According to r2SCAN+rVV10, Me3SiCl/Al(111) (clean surface) (intact molecule, surface coverage 0.91 nm^-2) has a min. nonbonded d(Cl···Al), Cl in adsorbate, Al in surface of 3.40 Å and a largest adsorption-induced change in Si-Cl bond length of 0.016 Å.